First-principles data

According to r2SCAN meta-GGA, the HfTaC2(100) surface (space group P4/mmm) (top layer a half-occupied layer of HfC, then TaC) has a specific surface energy of 2.6 J/m2. At the r²SCAN with HSE06 band edges level, an aluminum-for-tin substitution (Al(Sn)) in Ruddlesden–Popper Ba3Sn2O7 (remark: further charges may be stable) shows a PL band width W(300 K) for electron capture by the 0 state of 0.57 eV. According to RPA+ on HSE06's orbitals, B migration by the interstitial mechanism in CaF2 (fluorite-type, charge +3) (remark: 1 of the search's elastic bands or relaxations gave no result, which could hide a lower path; this method missed its lab check) has an Em (3D) of 0.88 eV. At the DD-RSH-CAM level, the bromine vacancy (V(Br)) in NaLi2CuBr4 (space group I-42m) shows a (1+/0) donor level above the valence band of 4.80 eV, a (1+/0) donor level below the conduction band of 1.87 eV, a (0/1−) acceptor level above the valence band of 4.84 eV and a (0/1−) acceptor level below the conduction band of 1.83 eV. According to r²SCAN with HSE06 band edges, a molybdenum-for-vanadium substitution (Mo(V)) in Ca2BiVO6 (space group Cmc21) has a no-phonon line energy for hole trapping by the defect in charge state 0 of 2.86 eV, a reorganisation energy λ for hole capture by a centre of charge 0 of 1.27 eV, a ⟨ħω⟩ (h⁺ capture, initial q = 0) of 64 meV, a HR factor S, lower limit (h⁺ capture, charge state 0) of 19.8, a classical nonradiative hole-trapping barrier (defect charge 0 before capture) of 0.50 eV and a luminescence peak if a centre of charge 0 captures a hole radiatively of 1.59 eV. At the r2SCAN meta-GGA level, Al on Si's site next to interstitial H in beta-Si3N4 (space group P63/m) shows a (0/2−) transition level above the valence band of 3.36 eV. At the r²SCAN+rVV10 with HSE06 band edges level, N on Se's site in Ga2TeSe4 (space group I4/m) (in the growth that favours it most) (remark: further charges may be stable) shows a defect formation energy at mid-gap of 2.57 eV. At the r²SCAN+rVV10 with HSE06 band edges level, Re on Mo's site in W7MoSe16 (space group P-6m2) shows a (1+/0) donor level above the valence band of 1.01 eV, a (1+/0) donor level below the conduction band of 0.48 eV, a (0/1−) acceptor level above the valence band of 1.37 eV and a (0/1−) acceptor level below the conduction band of 0.11 eV. At the r²SCAN with HSE06 band edges level, the fluorine vacancy (V(F)) in YInF6 (space group Fm-3m) shows an unpaired electron number in the q = +1 state of 0.00, an unpaired electron number in the q = 0 state of 1 and an unpaired electron number in the q = -1 state of 0.00. According to r2SCAN meta-GGA, the (010) surface of Rb2Cu(H2P2O7)2·2H2O (space group P-1) (ending in half a plane of O over H) has a mean of the two principal surface stresses (tension positive) of 0.4 N/m. According to HSE06 hybrid DFT, a nitrogen-for-oxygen substitution (N(O)) in MoO3 (space group Pna21) (Wyckoff position 4a (0.25, 0.27, 0.04)) has a (3+/2+) triple donor level above the valence band of 1.74 eV and a (3+/2+) triple donor level below the conduction band of 1.34 eV. According to r2SCAN meta-GGA, the aluminum–nitrogen complex (Al(La)–N(O)) in hexagonal La2O3 (remark: the host may rearrange around Al_La–N_O(+7); Al_La–N_O(+7) may not be converged; Al_La–N_O(+5) may not be converged) has a (7+/5+) transition level above the valence band of -0.21 eV.